Calculated properties

compound & space group & case & theory & remark & result \\
\hline
Mg6SnO8 & Fm-3m & -0.75% biaxial strain in the (001) plane & DFT-PBEsol & - & elastic strain energy 1.081 meV/atom; average in-plane stress (tensile positive) -1.967 GPa \\
Mn3Rh & P-4m2, no. 115 & +1.8% shear strain between [001] and [110] & MACE-MPA-0 (machine-learned potential) & - & elastic strain energy 1.685 meV/atom; tangential stress 2.341 GPa \\
TaFeGa5 & P4/mmm, no. 123 & -1.5% biaxial strain in the (001) plane & DFT-r2SCAN & - & elastic strain energy 4.055 meV/atom; average in-plane stress (tensile positive) -3.042 GPa \\
NaBaCoH6 & F-43m, no. 216 & +2.25% shear strain between [110] and [001] & vdW-DF2 & - & elastic strain energy 0.213 meV/atom; tangential stress 0.231 GPa \\
Ga2S2Te & I41md & +0.5% uniaxial strain along [100] & DFT-HSE06 & doubtful: the cell may not be fully relaxed & elastic strain energy -0.002 meV/atom; uniaxial stress (tension positive) 0.244 GPa \\
Mg2In3 & R-3m, no. 166 & -1.5% biaxial strain in the (11-20) plane & SevenNet-0 (machine-learned potential) & - & elastic strain energy 0.947 meV/atom; average in-plane stress (tensile positive) -0.409 GPa \\
VTe & Cmcm & +2% biaxial strain in the (001) plane, other dimensions held & MACE-MPA-0+D3(BJ) (machine-learned potential) & - & elastic strain energy 8.245 meV/atom; average in-plane stress (tensile positive) 3.096 GPa \\
BaPtN & P42/mmc, no. 131 & +2.25% shear strain between [100] and [001] & PET-OMAD-S (machine-learned potential) & - & elastic strain energy 0.858 meV/atom; tangential stress 0.591 GPa \\